Computed values

| compound | space group | system | functional | remark | result |
|---|---|---|---|---|---|
| diamond cubic Si | - | interstitial Cu (Cu_{i}), total magnetic moment 0 μB for q = +1 and 1 μB for q = 0 | HISS | depends on the cell's size; such values missed their lab check | vertical emission energy if radiative (electron capture at charge +1) 0.09 eV; vertical photoionization energy (electron release from charge 0) 0.11 eV; vertical emission energy if radiative (hole capture at charge 0) 1.31 eV; vertical photoionization energy (hole release from charge +1) 1.33 eV |
| m-HfO2 | - | interstitial Ru (Ru_{i}), total magnetic moment 2 μB for q = +2 and 1 μB for q = +1 | r²SCAN | the spin is unsure; such energies were too low in their lab check | vertical emission energy if radiative (electron capture at charge +2) 1.79 eV; vertical photoionization energy (electron release from charge +1) 3.42 eV |
| zinc-blende GeSi | F-43m | Ge self-interstitial (Ge_{i}), ordered compound, not a random alloy, M_tot(q = +1) = 1 μB, M_tot(q = 0) = 0 μB, q = +1 in a local, not global, energy minimum | HISS | one charge is never the lowest (negative U); the same atoms are lower as another defect; such values missed their lab check | vertical emission energy if radiative (electron capture at charge +1) 0.62 eV; vertical photoionization energy (hole release from charge +1) 0.73 eV |
| wurtzite GaN | P63mc | Ga vacancy defect adjacent to an As atom occupying a N lattice site (Vac_{Ga}–As_{N}), total magnetic moment 0 μB for q = -1 and 1 μB for q = -2 | HSE06 | the same atoms are lower as another defect; one charge is never the lowest (negative U); such energies were too low in their lab check | vertical emission energy if radiative (electron capture at charge -1) 0.06 eV; vertical photoionization energy (electron release from charge -2) 1.29 eV; vertical emission energy if radiative (hole capture at charge -2) 1.93 eV; vertical photoionization energy (hole release from charge -1) 3.15 eV |
| β-Si3N4 | P63/m | interstitial C, net spin 1 μB at charge -1 and 0 μB at charge -2, in a metastable form at charge -2 | HISS | such values missed their lab check | vertical emission energy if radiative (electron capture at charge -1) 1.17 eV; vertical photoionization energy (electron release from charge -2) 4.08 eV; vertical emission energy if radiative (hole capture at charge -2) 2.54 eV; vertical photoionization energy (hole release from charge -1) 5.46 eV |
| indium gallium zinc oxide InGaZnO4 | P2/m | S atom occupying an O lattice site (S_{O}), cation-ordered structure, O site coordinated by 2 Ga + 2 Zn, average distance 2.03 Å, total magnetic moment 1 μB for q = +1 and 0 μB for q = 0, metastable configuration for q = 0 | HISS | one charge is never the lowest (negative U); such values missed their lab check | vertical emission energy if radiative (electron capture at charge +1) 1.87 eV; vertical photoionization energy (electron release from charge 0) 3.59 eV; vertical emission energy if radiative (hole capture at charge 0) 0.45 eV; vertical photoionization energy (hole release from charge +1) 2.18 eV |
| zircon-type HfO4Si | - | Al atom occupying a Si lattice site (Al_{Si}), total magnetic moment 1 μB for q = 0 and 0 μB for q = -1 | HSE06 | the same atoms are lower as another defect; such energies were too low in their lab check | vertical emission energy if radiative (electron capture at charge 0) 5.24 eV; vertical photoionization energy (hole release from charge 0) 2.00 eV |
| zinc-blende GaAs | F-43m | interstitial Ir, net spin 1 μB at charge 0 and 0 μB at charge -1 | HISS | such values missed their lab check | vertical emission energy if radiative (electron capture at charge 0) 0.10 eV; vertical photoionization energy (electron release from charge -1) 0.62 eV; vertical emission energy if radiative (hole capture at charge -1) 1.10 eV; vertical photoionization energy (hole release from charge 0) 1.62 eV |
| α-quartz O2Si | P3221 | F atom occupying an O lattice site (F_{O}), spin magnetic moments of 1 and 0 μB in charge states 0 and -1, respectively, metastable in charge state 0 | DD-r2SCAN | one charge is never the lowest (negative U); it has rearranged away from the named sites; such values missed their lab check | vertical emission energy if radiative (electron capture at charge 0) 0.78 eV; vertical photoionization energy (electron release from charge -1) 7.11 eV; vertical emission energy if radiative (hole capture at charge -1) 3.48 eV; vertical photoionization energy (hole release from charge 0) 9.80 eV |
| m-O2Zr | - | Co atom occupying a Zr lattice site (Co_{Zr}), total magnetic moment 5 μB for q = 0 and 4 μB for q = -1 | r²SCAN | the spin is unsure; such energies were too low in their lab check | vertical emission energy if radiative (electron capture at charge 0) 2.87 eV |
| beta-Ga2O3 | - | Ag atom occupying a Ga lattice site (Ag_{Ga}), on Ga bonded to 6 O at 2.00 Å on average, magnetization 1 μB per cell at charge -1 and 0 μB per cell at charge -2 | DD-r2SCAN | the host also self-traps holes; such values missed their lab check | vertical emission energy if radiative (hole capture at charge -2) 2.76 eV; vertical photoionization energy (hole release from charge -1) 5.45 eV |
| 4H-CSi | - | S atom occupying a C lattice site (S_{C}), hexagonal C site, spin moment 1 μB in charge state +1 and 0 μB in charge state 0 | DD-r2SCAN | such values missed their lab check | vertical emission energy if radiative (electron capture at charge +1) 0.14 eV; vertical photoionization energy (electron release from charge 0) 1.16 eV; vertical emission energy if radiative (hole capture at charge 0) 2.34 eV; vertical photoionization energy (hole release from charge +1) 3.36 eV |
| hafnium zirconium oxide HfZrO4 | Pc | Cu atom occupying a Hf lattice site (Cu_{Hf}), total magnetic moment 4 μB for q = +1 and 3 μB for q = 0 | DD-r2SCAN | one charge is never the lowest (negative U); the same atoms are lower as another defect; the spin is unsure; such values missed their lab check | vertical emission energy if radiative (electron capture at charge +1) 4.40 eV |